Simulation summary

alpha-phase Al2O3 with a clean exposed (0001) plane, ordered monolayer of the alcohol C18H38O (R-OH → RO* + H*, R = octadecyl, H* on a surface anion), 2-molecule cell, 3.41 molecules/nm² | rev-vdW-DF2 (remark: this kind of calculation missed its lab check; such tilts were far too large) | mean chain tilt from the substrate normal 54 °
WO3(001) (monoclinic, clean surface), ordered monolayer of the carboxylic acid C11H5F17O2 (R-COOH → RCOO* + H*, R = 1H,1H,2H,2H-perfluorodecyl, H* on a surface anion), 2-molecule cell, 3.69 molecules/nm² | rev-vdW-DF2 (remark: this kind of calculation missed its lab check; such tilts were far too large; protons moved, so the layer isn't quite the equation's product) | mean chain tilt from the substrate normal 23 °
bare Cu(111) substrate, ordered monolayer of the thiol C11H25NS (R-SH → RS* + ½ H2, R = 11-aminoundecyl), 2-molecule cell, 5.21 molecules/nm² | rev-vdW-DF2 (remark: this kind of calculation missed its lab check; without the metal adatoms that real thiolates bind; such tilts were far too large) | mean chain tilt from the substrate normal 33 °
HfO2(-111) (monoclinic, clean surface), ordered monolayer of the phosphonic acid C4H11O3P (R-PO(OH)2 → RPO3H* + H*, R = butyl, H* on a surface anion), 2-molecule cell, 4.58 molecules/nm² | rev-vdW-DF2 (remark: this kind of calculation missed its lab check; such tilts were far too large; a proton has passed between the heads, so the equation gives their average form) | mean chain tilt from the substrate normal 17.5 °